[PBE0@PBE] alpha-Ga2O3 (R-3c), neutral O vacancy, 40-atom cell (remark: doubtful: the cell, or its vacuum, may be too small for this result): computed widest gap near the Fermi level = 3.960 eV, computed gap between filled and empty levels = 3.960 eV; vs measured: undoped Ga2O3 (α, corundum, R-3c): band gap = 5.1 eV